Calculated properties

At the r²SCAN+rVV10 level, the etch step (*O)3SiF + HF(g) + NH3(g) → (*O)2SiF2 + *OH + NH3(g) (HF breaking the Si-O back bond, with NH3 as the proton's relay) on amorphous SiO2 with 1.4 free OH per nm² (at the Si that starts bonded to F at 1.58, O at 1.62, O at 1.64 and O at 1.66 Å, whose 1.66 Å bond breaks, 1.45 nm² cell) (remark: one patch of a glass that a learned potential made; one site of one small amorphous model; the surface is metastable, as it has a lower form) shows an E_HOMO − E_vac of the slab before reaction of -8.06 eV and an E_LUMO (slab, before reaction, vs. vacuum) of -2.29 eV.